Computed values

* FeIr₂Pt intermetallic [I4̄m2, tetragonal]: r2SCAN average Bader volume of Fe 9.2 Å³, average Bader volume of Ir 15.6 Å³, average Bader volume of Pt 15.8 Å³
* Hf5Fe4Ni [P4/mmm]: r2SCAN Hf 5d partial density of states at the Fermi level per eV per Hf atom 0.35, Fe 3d partial density of states at the Fermi level per eV per Fe atom 0.31, Ni 3d partial density of states at the Fermi level per eV per Ni atom 0.43
* C₄H₁₀Co₂Cs₂O₁₂P₄ [P2₁/c, monoclinic]: r2SCAN+rVV10 conduction-band density-of-states effective mass 24 m_0, effective density of states in the conduction band at 300 K 3e+21 cm⁻³, separation between the lowest conduction band and the next one of the same spin 0.00 eV, hole density-of-states effective mass 20 m_0, hole effective density of states (Nv) at 300 K 2.3e+21 cm⁻³, spacing between the uppermost valence band and the next one of like spin 0.00 eV
* magnesium chromium iron boride MgCrFe₂B₄ [Pmmm, orthorhombic]: r2SCAN shear modulus G 136 GPa, modulus of elasticity 320 GPa, Poisson's ratio 0.17, density 5.28 g/cm³, bulk modulus 162 GPa, universal elastic anisotropy index 0.13
* magnesium manganese nitride Mg₃MnN₄ [Pmn2₁, orthorhombic]: r2SCAN worst-axis resistivity scaling figure of merit ρ0 × λ 96.1 ×10⁻¹⁶ Ω m², spin polarization P of the electric current 100 %
* cesium sodium zinc fluoride Cs₃Na₂ZnF₉ [P3̄m1, trigonal]: r2SCAN μ_Zn 0.32 Bohr magnetons
* zirconium cobalt boride ZrCo₂B₂ [I4/mmm, tetragonal]: r2SCAN ΔHf -0.61 eV per atom
* scandium(III) telluride [Fdd2, orthorhombic]: r2SCAN+rVV10 electron effective mass m* 0.90 m_0
* C₁₄H₁₅N₃OS₂ [P1̄, triclinic]: r2SCAN+rVV10 N 2p orbital occupancy per atom 3.2, centre of gravity of the occupied N 2p states with respect to the top of the valence band -4.69 eV, S 3p orbital occupancy per atom 4.1, centre of gravity of the occupied S 3p states with respect to the top of the valence band -1.99 eV
* HfTi₂Ni₂Pd₂As₄ [Pm, monoclinic]: r2SCAN average Bader volume of Hf 13.2 Å³, average Bader volume of Ti 10.5 Å³, average Bader volume of Ni 12.7 Å³, average Bader volume of Pd 18.3 Å³, average Bader volume of As 20.2 Å³
* MnP₄O₁₂ [C2/c, monoclinic]: r2SCAN+U Mn 3d orbital occupancy per atom 4.7, centre of gravity of the occupied Mn 3d states with respect to the top of the valence band -5.23 eV, P 3p orbital occupancy per atom 1.1, centre of gravity of the occupied P 3p states with respect to the top of the valence band -6.58 eV, O 2p orbital occupancy per atom 5.0, centre of gravity of the occupied O 2p states with respect to the top of the valence band -3.89 eV
* AgPb(BF₄)F₂ [P1, triclinic]: r2SCAN+rVV10 Ag 4d orbital occupancy per atom 9.9, centre of gravity of the occupied Ag 4d states with respect to the top of the valence band -1.05 eV, Pb 6s orbital occupancy per atom 1.9, centre of gravity of the occupied Pb 6s states with respect to the top of the valence band -5.44 eV, Pb 6p orbital occupancy per atom 0.6, centre of gravity of the occupied Pb 6p states with respect to the top of the valence band -4.37 eV